{"compound": "Si–O bond cleavage in Si(OH)F2-OSiH3 (a cluster model of SiO2) by HF2⁻ in aqueous solution", "system": "1 further explicit water, etchant at 1 mol/L, associative path", "method": "ωB97M-V/SMD//B3LYP-D4", "remark": "this method missed its lab check; the change with temperature is unreliable; with so few waters the separated reactants lie too high, so the etchant seems too reactive", "Gibbs free energy barrier at 80 °C (largest rise from the reactants or any preceding minimum) [kJ mol⁻¹]": 40.3, "log10 of the pseudo-first-order Eyring rate constant per bond in s⁻¹ at 80 °C and 1 mol/L etchant": 6.9}